DFT results

Crystal  Case  Method  Remark  Result
Zn_5 on clean NiAl(110)  most stable structure located, not reacted with the substrate  RPBE  the same calculation in r2SCAN+rVV10 missed its lab check; a larger cell may hold a lower, longer shape; the flat form isn't level  energy to detach one atom as an isolated adatom 0.41 eV
Sn_5 on W(110)-(2×1)-O (0.5 ML, threefold hollow sites)  most stable structure located, not reacted with the substrate  DFT (PBEsol)  the same calculation in r2SCAN+rVV10 missed its lab check; a larger cell may hold a lower, longer shape; the flat form isn't level  energy to detach one atom as an isolated adatom 0.14 eV
5-atom magnesium cluster on the (110) surface of molybdenum  most stable structure located, not reacted with the substrate  RPBE  the same calculation in r2SCAN+rVV10 missed its lab check; a larger cell may hold a lower, longer shape  energy to detach one atom as an isolated adatom 0.20 eV
W_6/ML-WS₂ (ML = monolayer)  most stable structure located, not reacted with the substrate  rev-vdW-DF2  the same calculation in r2SCAN+rVV10 missed its lab check; the intact adatom is only metastable; rests on an intact structure that is metastable against reacting with the surface  energy to detach one atom as an isolated adatom 5.72 eV
6-atom Mn cluster on a free-standing MoS₂ monolayer with 1/16 of the top-layer S atoms removed  most stable structure located, not reacted with the substrate  r2SCAN+rVV10  this method missed its lab check; each separated part has a vacancy of its own; rests on an intact structure that is metastable against reacting with the surface  energy to detach one atom as an isolated adatom -0.85 eV; energy to split into adsorbed clusters of 3 and 3 atoms -0.42 eV
cluster of 5 Cu atoms on α-cristobalite SiO₂(101) terminated by 2.4 OSi(CH3)3 and 2.4 OH groups per square nanometer  most stable structure located, not reacted with the substrate  r2SCAN+rVV10  this method missed its lab check; an atom lies within the surface; may include a change of the surface itself; includes the cost of raising sunken adatoms to the surface; rests on an intact structure that is metastable against reacting with the surface  energy to detach one atom as an isolated adatom 1.77 eV